Simulation summary

With r2SCAN, we obtain for near-interface Si dangling bond (Si_3 back-bonds) with added OH, HfSiO4 on Si(001) (d = 0.6 Å into Si, interface 2: lower Si(001)/HfSiO4) (remark: one site in one model; shallow levels aren't counted; a lower structure may be missing; its depth differs with its charge) a stable charge across the gap of Si of 0.00 e.
Calculations on a near-interface V_O in the nitrided-SiO2-on-Si(001) system (depth 0.9 Å in Si (interface 1), site coordinated by 2 Si) with HISS (remark: one site in one model; shallow levels aren't counted) yield a stable charge across the gap of Si of 0.00 e.